bare ZrO2(001) (monoclinic, rearranged, 8.4 O replaced per nm², 2 F added per O removed), reaction O(surface) + F2(g) → 2 F(surface) + 1/2 O2(g), lateral cell area of 1.07 nm²
functional: RPBE//r2SCAN+rVV10
remark: not checked against measurements; a rebuilt layer, which a real surface needn't reach
mean reaction energy (from zero up to this coverage): -4.49 eV

ZrN (zirconium nitride) [Fm-3m, #225], Ge_Zr, element-rich limits at μi = μi(pure element) or where a vacancy formation energy reaches zero, other compounds neglected
functional: RPBE on r2SCAN geometries
remark: not checked against measurements
solution energy (Zr-rich, Ge from bulk Ge): 4.57 eV
solution energy (N-rich, Ge from bulk Ge): 2.60 eV

N atom on Ir(111) precovered with 2.5 N,N′-dimethylacetamidinate (Me-amd) groups per nm², 1.61 nm² cell, Me-amd: N,N'-dimethylacetamidinate
functional: r2SCAN+rVV10//rev-vdW-DF2
remark: the same calculation in rev-vdW-DF2 missed its lab check on clean surfaces; the clean surface's cell may differ in width
change in adsorption energy from the clean surface (positive if weaker): 0.02 eV

amorphous indium-zinc oxide (5:1 In:Zn), O atom (bonded to 3 In and 1 Zn; 2.76 Å from the defect) at an O vacancy (charge +2; the missing O was bonded to 3 In; nearest metals In at 2.2 Å, In at 2.4 Å, In at 2.7 Å, Zn at 2.9 Å and In at 3.4 Å)
functional: HSE06 on r2SCAN geometries
remark: such values missed their lab check; a learned potential made the glass
quadrupole coupling C_Q of ¹⁷O: 2.97 MHz

aqueous-phase [Sn(HSO4)(H2O)4]+, roughly square pyramidal, singlet, ligand bound by 1 sulfuryl O, protonated at sulfuryl O; ligand, in any protonation state: sulfate
functional: B3LYP-D4/C-PCM with no outer waters
O-H bond length of the most positive H: 0.974 Å
zero-point energy: 331.3 kJ/mol
coordination number of Sn: 5

aqueous [Bi(C2H3O2)2(H2O)5]⁺, distorted dodecahedral, singlet, ligand bound by 3 carboxyl O; ligand, in any protonation state: acetate
functional: B3LYP-D4/C-PCM with no outer waters
shortest bond length from Bi to the ligand's carboxyl O: 2.323 Å
longest bond length from Bi to the ligand's carboxyl O: 2.459 Å
shortest bond length from Bi to water: 2.550 Å
longest bond length from Bi to water: 2.696 Å

bare W(110), Zr atom (bonded to 4 Cl, and to 4 W of the surface) of intact adsorbed ZrCl4, coverage 0.88 per nm²
functional: r2SCAN ΔSCF on r2SCAN+rVV10 geometries
remark: its lab check passed, but had no case like this; partly dissociated, with a bond stretched by over 18%; its calibration, in a metal, may not carry over; less sure for a transition metal in a compound
core-level Zr 3d5/2 binding energy (from the Fermi level, calibrated to one measured line): 179.67 eV

HfZrO4 [Pc], Mg on Hf's site next to W on Hf's site, polar orthorhombic phase, Hf and Zr in alternate (001) planes, charge -1, spin 1/2, about C1 symmetry, nucleus: W with 7 O at 1.92 to 2.27 Å, part of the defect and with the most spin
functional: DD-PBE0 on HSE06 geometries
remark: transition-metal guests' couplings missed their lab check; the orbital term is left out, and may be large; the isotropic part lacks core polarization
axial ¹⁸³W hyperfine coupling b (A∥ = a + 2b): -35.7 MHz

alpha-quartz silica, nearest-neighbor F_i–Al_Si pair, net magnetization 1 μB (q = +1), 0 μB (q = 0)
functional: HSE06
remark: the same atoms are lower as another defect
transition level above valence band (+1/0): 0.12 eV
transition level below conduction band (+1/0): 7.70 eV

post-reactive complex for PtF6 + Al(CH3)2Cl → PtClF5 + Al(CH3)2F (ligand exchange, gas phase), spin triplet
functional: ωB97X-D3(BJ)
F-Cl Mayer bond order (additional bond between the two reactants): 0.18
total Hirshfeld charge on the first reactant's atoms: -0.54 e
net spin population on the first reactant's atoms: 0.55

GaN (gallium nitride), nearest-neighbor In_Ga–F_N pair, charge +2, atom: In with 3 N at 2.06 to 2.07 Å and 1 F at 2.27 Å, part of the defect
functional: r2SCAN
Bader charge of In (ground state): 1.57 e

α-AlF3(01-12) with one added AlF3 unit, ligand transfer F* + Al(CH3)3 → CH3* + AlF(CH3)2, which hands CH3 to the added Al atom (originally bonded to 5 F; already with 2 CH3 in place of as many F), 1.92 nm² cell
functional: ωB97M-V//r2SCAN+rVV10
remark: r2SCAN+rVV10 missed its lab check on barriers; a lower path may exist; other bonds change too; the saddle may be that of another motion
activation barrier (from the adsorbed state): 1.84 eV
transition-state energy (relative to the separated reactants): -0.10 eV
reverse barrier (from the adsorbed products): 1.02 eV

elementary step Mo((CH3)3CN)2(N(CH3)2)2(ads) → Mo((CH3)3CN)2(N(CH3)2)(ads) + N(CH3)2(ads) on NH-precovered Mo(321) (9.0 NH nm⁻²), simulation cell of 1.67 nm² in the surface plane
functional: rev-vdW-DF2
remark: this method missed its lab check on clean surfaces' barriers; the layer rearranges into a higher form than its reference, and a lower one may exist; the search may have missed a lower arrangement of the layer
energy of the transition state less that on the clean surface, both relative to the gas: 2.69 eV

zircon (ZrSiO4), nearest-neighbor Y_Zr–Y_Zr pair, charge -1, spin 1/2, about Cs symmetry, nucleus: Zr with 8 O at 2.12 to 2.30 Å, 4.1 Å from the atom with the most spin
functional: PBEsol on HSE06 geometries
remark: the isotropic part lacks core polarization
axial ⁹¹Zr hyperfine coupling b (A∥ = a + 2b): -0.18 MHz

rutile tin dioxide [P42/mnm, #136], Ir_Sn, net magnetization 1 μB (q = +2), 2 μB (q = +1)
functional: DD-r2SCAN + one-dimensional multiphonon theory with HSE06 coupling
remark: depends on where the coupling is taken; such values missed their lab check badly, and real capture can be far faster
direct multiphonon capture cross-section at 300 K (hole capture at charge +1): 9.9e-20 cm²

CH3CHOH adsorbed on Ru(0001) precovered with 9.8 O per nm², 1.02 nm² cell
functional: optB88-vdW//rev-vdW-DF2
remark: the same calculation in rev-vdW-DF2 missed its lab check on clean surfaces
formation energy (against CH4(g), H2O(g) and H2(g)): 1.43 eV
change in adsorption energy from the clean surface (positive if weaker): 0.18 eV